DFT results

| Formula | Space group | Case | Method | Seebeck coefficient with 10²⁰ electrons per cm³ at 300 K from the bands alone [μV/K] | Seebeck coefficient with 10²⁰ holes per cm³ at 300 K from the bands alone [μV/K] |
|---|---|---|---|---|---|
| Bi2PoTe2 | C2/m | temperature: 300, doping: 20 | a constant relaxation time in r²SCAN with spin-orbit coupling | -77 | 92 |
| Na2HgSn | Cmcm | temperature: 300, doping: 20 | a constant relaxation time in r²SCAN with spin-orbit coupling | -1 | 28 |